monoclinic Sn₄GaMg (P2₁/c)
functional: r²SCAN
states at the Fermi level: 0.43 per eV per atom

cubic InZnCuRh (F4̄3m)
functional: r²SCAN
states at the Fermi level: 0.39 per eV per atom

Sr2Pt5B4 (C2/m)
functional: r²SCAN
states at the Fermi level: 0.22 per eV per atom

SrNiPdIn5 (Imm2)
functional: r²SCAN
states at the Fermi level: 0.29 per eV per atom

rhombohedral Zr₄ScS₈ (R3̄m)
functional: r²SCAN
states at the Fermi level: 0.34 per eV per atom

tetragonal PtCaAs (I4₁md)
functional: r²SCAN
states at the Fermi level: 0.30 per eV per atom

orthorhombic AlGa₃Zr₄ (Pmm2)
functional: r²SCAN
states at the Fermi level: 0.57 per eV per atom

rhombohedral Rh₂MgK₂O₆ (R3̄)
functional: r²SCAN
states at the Fermi level: 0.41 per eV per atom

Ag2In8Sn (P-1)
functional: r²SCAN
states at the Fermi level: 0.42 per eV per atom

Ba3P3I2 (Pnma)
functional: r2SCAN+rVV10
states at the Fermi level: 0.17 per eV per atom

tetragonal Pd₁₂FeCr₃ (P4/mmm)
functional: r²SCAN
states at the Fermi level: 1.19 per eV per atom

orthorhombic ZnGe₂P (Pmm2)
functional: r²SCAN
states at the Fermi level: 0.16 per eV per atom

tetragonal InAu₃Ba₂Sb₄ (P4̄m2)
functional: r2SCAN+rVV10
states at the Fermi level: 0.28 per eV per atom

Sc3PdAuIn3 (P-6)
functional: r²SCAN
states at the Fermi level: 0.56 per eV per atom

hexagonal Fe₃Zr₂Ge (P6₃/mmc)
functional: r²SCAN
states at the Fermi level: 0.45 per eV per atom

tetragonal GaCuTiGe (P4/nmm)
functional: r²SCAN
states at the Fermi level: 0.54 per eV per atom